MoCl4(a) + BH2(a) → MoCl3(a) + BH2Cl(a) on a Mo(110) surface / optB88-vdW//rev-vdW-DF2 (remark: this method puts whole depositions too far uphill) / reaction energy (each species adsorbed separately) 1.15 eV
the reaction CH3O* → HCHO* + H* on Cu(111) / RPBE//rev-vdW-DF2 (remark: not checked against measurements) / reaction energy (each species adsorbed separately) 1.01 eV